First-principles data

Crystal; Space group; System; Method; Remark; Result
indium copper bismuth antimonide (In2Cu2BiSb); P-4m2, tetragonal; -; WC; doubtful; density of states within about 0.4 eV of the Fermi level 0.496 states/eV per atom
Rh2PdSn intermetallic; I4/mmm, tetragonal; (100) surface, d_slab = 4.1 Å; DFT-r2SCAN; -; calculated band gap 0.00 eV
CdZn2Se2Te; P3m1; (11-20) surface, 8.4 Å film; HISS+SOC; -; calculated smallest direct gap 2.694 eV
LaIrGe2Si; I4mm; (100) surface, 6.6 Å film; DFT-HSE06; -; calculated band gap 0.00 eV
AuAg8; I4/mmm; (100) surface, 12.9 Å film; DFT-PBEsol; -; surface energy 1.19 J/m²
L21 GaMnCo2; -; Mo(Co), site fraction 1/16; r2SCAN+rVV10; doubtful; substitution energy 1.27 eV
gamma-Nb4N3; -; -; DFT-HSE06; -; density of states within about 0.4 eV of the Fermi level 0.305 states/eV per atom
InAl3P2Sb2; R3m; -; GW (G0W0 from HSE06); -; "calculated widest gap near the Fermi level 1.435 eV; calculated gap between filled and empty levels 1.435 eV"
Sc2Ru3In intermetallic; Cmmm, orthorhombic; (100) surface, d_slab = 4.4 Å; MS-B86bl; -; density of states within about 0.2 eV of the Fermi level 1.352 states/eV per atom
ordered ZrI2.5Cl0.5; Amm2, orthorhombic; -; r2SCAN+D3(BJ); -; energy of formation -1.51 eV per atom
MgGa3; Pm-3m; (111) surface, 7.2 Å film; DFT-PBEsol; -; surface energy 0.65 J/m²
SiGe; P4122; (001) surface, 6.9 Å film, hydrogen-capped; DFT-r2SCAN; -; ionization potential 5.52 eV